Q: What does r²SCAN give for W_Si at the (112)[1-10] symmetric tilt grain boundary in C11b MoSi2 (lowest-energy site, one solute atom per 0.82 nm²)?
A: The nearest Si neighbor distance of the W solute is 2.41 Å, the nearest Mo neighbor distance of the W solute is 2.60 Å, the Bader charge of the W solute is 0.31 e and the W solute Voronoi volume is 16.1 Å^3.